Calculated properties

When a C atom (bonded to 2 H and C) of gaseous propene (free molecule) is calculated with RPBE ΔSCF on r²SCAN+rVV10 geometries, the C 1s photoelectron peak position on a vacuum-referenced binding-energy scale calibrated with one experimental line is 290.17 eV and the C 1s XPS peak shift in binding energy, referenced to C with 4 bonded H neighbours in CH4 vapour is -0.67 eV.
We ran r²SCAN with spin–orbit coupling + Boltzmann transport with a constant mean free path on the yttrium tungsten carbide YWC2 [Pnma] (geometry optimized at the r²SCAN level, axis convention b < a < c) (remark: not checked against measurements) and found that its three-axis-averaged transverse orbital Δρ/ρ(0) at Bℓ = 100 T nm (ℓ the mean free path) is 3.0 %, its three-axis-averaged transverse orbital Δρ/ρ(0) at Bℓ = 1000 T nm (ℓ the mean free path) is 79 %, its longitudinal orbital magnetoresistance Δρ/ρ at Bℓ = 100 T nm, averaged over three axes is 0.76 % and its longitudinal orbital magnetoresistance Δρ/ρ at Bℓ = 1000 T nm, averaged over three axes is 15 %.
We ran r²SCAN-D4//PBE0-D3(BJ) on the gas-phase reaction AlBr3(NMe3) → AlBr3 + NMe3 (remark: this method missed its lab check) and found that its bond dissociation enthalpy (BDE) at 298 K is 171.2 kJ mol⁻¹.
When Si randomly substituted for Ta in Ta [Im-3m] (defect-to-lattice-site ratio 3.0:100, frozen ions, orientationally averaged) is calculated with r²SCAN + Kubo-Greenwood on PBEsol geometries (remark: not checked against measurements), the ρ_res is 15.5 micro-ohm cm and the ratio of residual resistivity ρ0 to defect content is 5.2 μΩ cm per % of sites.
When an F atom (bonded to Al of the surface) of reacted SF4 (split into S (on Al and Ni), 2 × F (on Al and Ni) and 2 × F (on Al)) on clean NiAl(110) (adsorbate coverage of 1.08 per nm²) is calculated with RPBE ΔSCF on r²SCAN+rVV10 geometries (remark: its lab check passed, but had no case like this; other products may be lower), the F 1s XPS peak position on a Fermi-referenced binding-energy scale calibrated with one measured line is 684.04 eV.
We ran r²SCAN+rVV10 on rescaled rev-vdW-DF2 geometries on subsurface H interstitial in Ir(100) (H coverage of 1.7 atoms/nm², most favorable site at most 2.15 Å beneath the surface) (remark: the same calculation in rev-vdW-DF2 missed its lab check on pure metals; the real surface reconstructs, unlike this one) and found that its absorption energy of H relative to ½ H2(g) (negative = exothermic) is 1.08 eV.
When decohesion between adjacent (110) planes in titanium oxide TiO2 [P42/mnm] (rutile structure, cleaved between atomic layers 0.71 Å apart, both surfaces O-terminated) is calculated with r2SCAN (remark: on a k-mesh that may miss the band edges), the calculated Eg (rigid opening δ = 1.4 Å) is 1.72 eV, the calculated Eg (rigid opening δ = 1.9 Å) is 1.60 eV, the calculated Eg (rigid opening δ = 2.6 Å) is 1.54 eV and the calculated Eg (rigid opening δ = 3.6 Å) is 1.52 eV.
We ran r²SCAN with HSE06 band edges on a La-on-Al substitution (LaAl) in normal spinel Al2MgO4 (dopant-favourable growth limit, (Δμ_La, Δμ_Al) = (-1.4, -0.17) eV with respect to the elements) (remark: not converged with the cell's size; not checked against measurements) and found that its ΔEf(q = 0) with the Fermi energy at the VBM is 4.46 eV and its defect formation energy with EF halfway between the VBM and CBM is 4.46 eV.
We ran HSE06 ΔSCF on r²SCAN+rVV10 geometries on a Hf atom (in HfI3; bonded to 3 I, and to 3 F of the surface) of reacted HfI4 (split into HfI3 (on F) and I (on Hf)) on fluorinated monoclinic HfO2(-111) with a surface F density of 18.3 × 10¹⁴ cm⁻² (adsorbate coverage of 0.76 per nm²) (remark: its lab check passed, but had no case like this; the surface is metastable, as it has a lower form; its calibration, in a metal, may not carry over; other products may be lower; less sure for a transition metal in a compound) and found that its Hf 4f7/2 core ionization energy (relative to the vacuum level of the surface with no adsorbate, calibrated using one experimental peak) is 23.17 eV.
When the reaction Ru(acac)3* → Ru(CH3C(O)CC(CH3)O)(acac)2* + H* on Ru/Si-terminated CsCl-type RuSi(110) (acac: acetylacetonate) is calculated with r²SCAN+rVV10//rev-vdW-DF2 (remark: this method puts whole depositions too far uphill), the reaction energy with each species adsorbed separately is -1.28 eV.
We ran HSE06 on r²SCAN+rVV10 geometries on ZrO2 (Pca2₁) doped with Ge at 6.25% of the cation sublattice (uniform switching with polar-spacer interchange, (001) film, ε_biax = +1%, one quasirandom Zr30Ge2O64 cell) and found that its calculated bandgap (at the transition state) is 5.7 eV.
When C on O's site in a stack of amorphous Ta2O5 between TiN(001) electrodes with 5.2 more O per nm² (interface 1, first electrode layer from the oxide, 1 tantalum and 1 titanium neighbours, N = 8.6×10¹³ cm⁻²) is calculated with LAK (remark: one site in one model; the defect moves or rebonds away from this site; includes a wider rearrangement of the stack; not checked against measurements), the defect formation energy (DFE) at the electrode's EF, w.r.t. C(graphite) and molecular O2 is 6.00 eV.
When the cesium copper selenide CsCu4Se3 [P4/mmm] (crystal structure from r2SCAN) is calculated with r²SCAN with spin–orbit coupling + Boltzmann transport with a constant mean free path (remark: the same calculation in r2SCAN missed its lab check; so anisotropic that a polycrystal's value can lie far from the mean), the effective carrier density derived from the magnitude of the averaged Hall coefficient at 295 K is 0.613 ×10²² cm⁻³ and the μH/λ at 295 K (mean free path λ in nm) is 3.01 cm² V⁻¹ s⁻¹.
We ran ωB97X-D3(BJ) on gaseous Zr(iPr)Cl3⁻ (doublet, anion of: trichloro(isopropyl)zirconium) and found that its unpaired spin population on each chlorine from Hirshfeld analysis is 0.04.
When an In atom (bonded to 6 O; 3.97 Å from the defect) at an O vacancy holding two H (charge 0; as two H on metals; the missing O was bonded to 3 In and 1 Zn; nearest metals In at 2.1 Å, In at 2.2 Å, Zn at 2.3 Å, In at 3.1 Å and In at 3.2 Å) in amorphous In-Ga-Zn-O (In:Ga:Zn = 10:1:1) is calculated with HSE06 on r²SCAN geometries (remark: such values missed their lab check, which had only other elements; a learned potential made the glass), the ¹¹⁵In quadrupole coupling C_Q (eQV_zz/h) is 194 MHz.
We ran B2GP-PLYP-D3(BJ)//ωB97X-D3(BJ) on dissociative electron ionisation of an isolated MnCl(CO) molecule giving neutral Mn(CO), Cl⁺ and 2 outgoing electrons (remark: not checked against measurements; spin-contaminated; a ligand is only loosely held, with no true bond) and found that its thermodynamic threshold energy at 0 K is 16.59 eV.
We ran r²SCAN+rVV10 on W(CO)6 on NH2/H-terminated Si(100)-(2×1), one of each per dimer, with the NH2 groups all on one side of the dimer row (molecular adsorption, coverage 0.85 nm⁻²) and found that its net QTAIM charge of the adsorbate is -0.07 e and its vacuum-level change caused by the adsorbate is 0.04 eV.
We ran harmonic transition-state theory on optB88-vdW//rev-vdW-DF2 on the reaction SiH3N(C(CH3)(NCH(CH3)2))(CH(CH3)2)* → SiH2N(C(CH3)(NCH(CH3)2))(CH(CH3)2)* + H* on Ni-terminated δ-Ni2Si(100) (axes b < a < c) (remark: the same calculation in rev-vdW-DF2 missed its lab check on barriers; it probably has a faster way to split) and found that its log10 of the reverse reaction rate per site in s⁻¹ at unit coverages and 300 °C is 11.0 and its log10 of the reaction probability per incident gas molecule at 300 °C is 0.0.
We ran a collision-limit estimate on ωB97M(2)//PBE0-D3(BJ) with Lindemann falloff on the gas-phase reaction Ru(PF3)5 → Ru(PF3)4 + PF3 (remark: not checked against measurements) and found that its log k upper limit (base 10, k in s⁻¹) at 300 °C and 100 Pa N2 is 2.2.
We ran PBEsol ΔSCF on r²SCAN+rVV10 geometries on a Si atom (in Cl2Si; bonded to 2 Cl, and to 4 W of the surface) of reacted Si2Cl6 (split into ClSi (on W), Cl2Si (on W) and 3 × Cl (on W)) on clean W(110) (adsorbate coverage of 0.88 per nm²) (remark: not checked against measurements; other products may be lower) and found that its Si 2p3/2 core-level shift (CLS) referenced to Si with 3 Cl and one Si as neighbors in the free Si2Cl6 molecule, with the surface's pre-adsorption work function added is -3.88 eV.
When the reaction [B(OH)4]⁻ + H4SiO4 ⇌ [B(H3SiO4)(OH)3]⁻ + H2O in aqueous solution (ligand, in any protonation state: silicate) is calculated with LC-ωPBE-D3(BJ)/SMD//B3LYP-D4 with no outer waters (remark: not checked against measurements, and ωB97M-V/SMD's mean absolute error on binding constants is 8.1 log units), the logarithm of the equilibrium constant (log_10 K) at 25 °C is 2.0.
We ran r²SCAN+rVV10 on the reaction BuSH → SBu* + H* (by S-H scission; BuSH = butanethiol) on hydroxylated (0001) surface of hexagonal La2O3 with 10.0 OH groups per nm² (A = 1.20 nm² per cell) (remark: not checked against measurements; the slab has a lower form; the surface has many forms, and lower ones may exist) and found that its reaction energy to the adsorbed products, relative to the separated reactants is -1.28 eV.
When a C atom (bonded to 3 H and Al, and to Ti of the surface; one of 2 alike) of intact adsorbed AlMe3 on bare TiN(100) (coverage 0.86 per nm²) is calculated with r²SCAN+rVV10, the minimum C–H bond length is 1.09 Å, the longest C–H bond is 1.10 Å, the bond length d(C-Al) is 2.02 Å, the r(C_ads–Ti_surf) is 2.62 Å and the vertical position with respect to the top non-H surface atom prior to adsorption is 2.5 Å.
We ran LDA on monoclinic P21/c HfO2 with 12.5% cation-site Yb doping and 3.12% of O sites vacant for charge compensation (stress-free, Hf28Yb4O62 SQS supercell, one configuration) and found that its mean static k value at fixed strain is 16.6, its smallest principal static relative permittivity, strain-clamped is 14.1, its intermediate principal value of the clamped static dielectric tensor is 17.0 and its largest principal static εr at constant strain is 18.6.
We ran CCSD(T)//ωB97X-D3(BJ) on dissociative electron capture by gaseous SiF2ClBr to give SiFClBr⁻ and atomic fluorine (remark: not checked against measurements) and found that its thermodynamic threshold energy at 0 K is 3.86 eV.
We ran r²SCAN+rVV10 on vacancy-compensated Ga-doped HfO2 in the antipolar Pbca structure, 18.8% Ga on cation sites, 4.69% V_O on O sites (stress-free, Hf26Ga6O61 SQS supercell, one configuration) and found that its V/N_cation is 32.28 Å^3.
We ran LDA on hexagonal wurtzite GaN ((0001) film, 0% epitaxial strain) (remark: not checked against measurements) and found that its a lattice parameter is 3.153 Å and its lattice parameter c is 5.141 Å.
We ran LAK on r²SCAN geometries on an O atom (bonded to 3 Ga; 2.83 Å from the defect) (the higher in coupling of 2 such) at an O vacancy holding one H (charge +1; as H on metal; the missing O was bonded to 3 Ga; nearest metals Ga at 1.8 Å, Ga at 2.0 Å, Ga at 2.9 Å, Ga at 3.0 Å and Ga at 3.4 Å) in a-Ga2O3 (remark: such values missed their lab check; a learned potential made the glass) and found that its ¹⁷O NMR quadrupolar coupling parameter C_Q is 4.95 MHz.
We ran RPBE ΔSCF on r²SCAN+rVV10 geometries on a C atom (in C2H6Al; bonded to 3 H and Al) of reacted AlMe3 (split into C2H6Al (on Ni and Si) and CH3 (on Si)) on bare Pnma-NiSi(010) (shortest cell edge along b) (adsorbate coverage of 0.89 per nm²) (remark: not checked against measurements; the thin slab distorts; the surface is metastable, as it has a lower form; other products may be lower) and found that its C 1s binding energy shift relative to C bonded to 3 H and Al in gas-phase trimethylaluminum, with the work function of the adsorbate-free surface added is -1.55 eV.
We ran LAK on r²SCAN geometries on an O atom (bonded to 2 Ga and 1 Zn; 2.56 Å from the defect) at interstitial H (charge +1; as a hydroxyl; nearest metals Ga at 2.3 Å, Ga at 2.7 Å, In at 2.8 Å, Zn at 2.9 Å and In at 3.0 Å) in InGaZnO4 quenched into the amorphous state at 3 K ps⁻¹ (remark: such values missed their lab check; a learned potential made the glass; includes a lasting rearrangement of the glass) and found that its ¹⁷O NMR quadrupolar coupling parameter C_Q is 4.30 MHz.
When the asymmetric 61.9° grain boundary (1 -5 5)/(-7 -1 1) (Σ17) in CsCl-type ScAl is calculated with PBEsol + Landauer transport (remark: the same calculation in r2SCAN missed its lab check on pure metals' clean boundaries; a lower structure may exist; may depend on the cell's size; may not be converged), the Sharvin-corrected specific resistance is 3.85 fΩ m², the mean electron reflection probability for incidence from the (1 -5 5) grain is 59.8 %, the mean electron reflection probability for incidence from the (-7 -1 1) grain is 59.0 % and the area-normalised Landauer conductance, G/A is 0.1545 ×10¹⁵ S/m².
We ran r²SCAN+rVV10 on tetragonal (P42/nmc) Hf0.5Zr0.5O2 with In on 6.25% of the cation sites and Ta on 6.25% of the cation sites (stress-free, one quasi-random Hf14Zr14In2Ta2O64 cell) and found that its average QTAIM atomic charge of In is 2.02 e, its average QTAIM atomic charge of Hf is 2.74 e, its average QTAIM atomic charge of Zr is 2.70 e, its average QTAIM atomic charge of Ta is 3.04 e and its average QTAIM atomic charge of O is -1.35 e.